DFT results

| Crystal | System | Functional | Remark | Bader charge of the attacked Ge [e] | Bader charge of the leaving Se [e] | Bader charge of the molecule's attacking H [e] | Bader charge of the transferred H [e] |
|---|---|---|---|---|---|---|---|
| amorphous-phase GeSe | reaction Ge-Se + H2 → Ge-H + H-Se of one molecule with one Ge-Se bond, at one 2.52 Å bond picked as typical, with the attacked Ge bonded to 3 Se, and the leaving Se to 2 Ge at an angle of 109° to the bond, with the molecule beside it, before it reacts | r2SCAN+rVV10 | a learned potential made the glass | 0.71 | -0.66 | 0.00 | -0.05 |